IrAl (Pm-3m), on the lattice of NiAl by WC => N(E) within ~0.2 eV of EF 0.183 states/eV per atom, average vF 5.716 10⁵ m/s
TaTiO4 (Pnc2, #30), in the unit cell of ScTaO4 by HSE06 => maximum spin magnetic moment on a single atom 0.691 μ_B
Pb2TiRuO6 (P4/mmm) by PBEsol => N(E) within ~0.2 eV of EF 0.366 states/eV per atom, G_Hill 79.87 GPa, aggregate Young's modulus Y (VRH) 211.2 GPa, C11 304.4 GPa, C12 175.0 GPa, C13 125.6 GPa
SiGe9 (Imm2) by PET-OMat-S (machine-learned potential) => minimum optical phonon frequency ω_min at the Γ point (imaginary modes negative) 66.08 1/cm